DFT results

Formula & Symmetry & System & Method & Remark & Result \\
\hline
cubic intermetallic IrAl & Pm$\bar{3}$m, No. 221 & unsupported 1.12-nm-thick nanosheet with (111) faces, made, 13 atomic layers, both faces Al-terminated, 300 K, current along [10-1] & DFT-r2SCAN & not checked against measurements & ballistic conductance per unit width G/W 7.62 G₀/nm; area-specific ballistic conductance G$_{bal}$/A 0.526 ×10¹⁵ S/m²; ballistic conductance per unit area relative to bulk 1.72; σ/σ$_{bulk}$ in the constant relaxation time approximation with τ = τ$_{bulk}$ 1.33 \\
cubic Mo & Im$\bar{3}$m, No. 229 & unsupported 0.63-nm-thick nanosheet with (100) faces, made, 4 atomic layers, 300 K, current along [001] & RPBE on rescaled r2SCAN geometries & not checked against measurements; functionals differ widely on its moments & ballistic conductance per unit width G/W 11.0 G₀/nm; area-specific ballistic conductance G$_{bal}$/A 1.34 ×10¹⁵ S/m²; ballistic conductance per unit area relative to bulk 1.08; σ/σ$_{bulk}$ in the constant relaxation time approximation with τ = τ$_{bulk}$ 0.524 \\
hexagonal Os & P6$_{3}$/mmc, No. 194 & unsupported 4.1-nm-thick nanosheet with (0001) faces, made, 19 atomic layers, 300 K, current along [11-20] & RPBE on rescaled r2SCAN geometries & not checked against measurements; a lower magnetic state may have been missed & ballistic conductance per width G/W at -0.2 eV relative to the Fermi level 62.6 G₀/nm; ballistic conductance per width G/W at -0.1 eV relative to the Fermi level 63.3 G₀/nm; ballistic conductance per width G/W at +0.1 eV relative to the Fermi level 65.8 G₀/nm; ballistic conductance per width G/W at +0.2 eV relative to the Fermi level 67.7 G₀/nm \\
cubic intermetallic CoAl & Pm$\bar{3}$m, No. 221 & unsupported 1.2-nm-thick nanosheet with (110) faces, made, 6 atomic layers, 300 K, current along [1-10] & RPBE on rescaled PBEsol geometries & not checked against measurements & ballistic conductance per unit width G/W 6.46 G₀/nm; area-specific ballistic conductance G$_{bal}$/A 0.411 ×10¹⁵ S/m²; ballistic conductance per unit area relative to bulk 0.981; σ/σ$_{bulk}$ in the constant relaxation time approximation with τ = τ$_{bulk}$ 0.841 \\
Au & Fm-3m & free-standing 3.1 nm thick (100) film, 15 atomic layers, 300 K, current along [001] & PBEsol on rescaled r2SCAN geometries & not checked against measurements & ballistic conductance per width G/W at -0.2 eV relative to the Fermi level 32.4 G₀/nm; ballistic conductance per width G/W at -0.1 eV relative to the Fermi level 32.5 G₀/nm; ballistic conductance per width G/W at +0.1 eV relative to the Fermi level 33.8 G₀/nm; ballistic conductance per width G/W at +0.2 eV relative to the Fermi level 34.5 G₀/nm \\
MoP & P-6m2 & free-standing 1.11 nm thick (0001) film, 7 atomic layers, both faces Mo-terminated, with 5.5 F atoms/nm² adsorbed in an ordered layer on the top face, 300 K, current along [11-20] & PBEsol on rescaled r2SCAN geometries & not checked against measurements; functionals differ widely on its moments & ballistic conductance per unit width G/W 8.24 G₀/nm; area-specific ballistic conductance G$_{bal}$/A 0.577 ×10¹⁵ S/m²; ballistic conductance per unit area relative to bulk 0.920; σ/σ$_{bulk}$ in the constant relaxation time approximation with τ = τ$_{bulk}$ 0.378; G$_{bal}$/G$_{bal}$,clean along the same crystal direction 0.847 \\
cubic intermetallic RuAl & Pm$\bar{3}$m, No. 221 & unsupported 2.95-nm-thick nanosheet with (110) faces, made, 14 atomic layers, with 7.9 F atoms/nm² adsorbed in an ordered layer on the top face, 300 K, current along [1-10] & DFT-r2SCAN & not checked against measurements; magnetic here, unlike the bulk, perhaps spuriously; functionals differ widely on its moments & ballistic conductance per width G/W at -0.2 eV relative to the Fermi level 37.1 G₀/nm; ballistic conductance per width G/W at -0.1 eV relative to the Fermi level 34.2 G₀/nm; ballistic conductance per width G/W at +0.1 eV relative to the Fermi level 29.5 G₀/nm; ballistic conductance per width G/W at +0.2 eV relative to the Fermi level 26.7 G₀/nm \\
cubic ruthenium silicide (RuSi) & Pm$\bar{3}$m, No. 221 & unsupported 1.09-nm-thick nanosheet with (111) faces, made, 13 atomic layers, both faces Si-terminated, 300 K, current along [10-1] & RPBE on rescaled r2SCAN geometries & not checked against measurements & ballistic conductance per width G/W at -0.2 eV relative to the Fermi level 8.93 G₀/nm; ballistic conductance per width G/W at -0.1 eV relative to the Fermi level 7.88 G₀/nm; ballistic conductance per width G/W at +0.1 eV relative to the Fermi level 7.09 G₀/nm; ballistic conductance per width G/W at +0.2 eV relative to the Fermi level 6.40 G₀/nm \\